| Compound | Symmetry | Method | CBM effective mass [mₑ] |
|---|---|---|---|
| Bi2O2BrI | P4mm | PBE+D3(BJ) | 0.38 |
| MgCuNaTe2 | P-4m2 | PBE+D3(BJ)+SOC | 0.12 |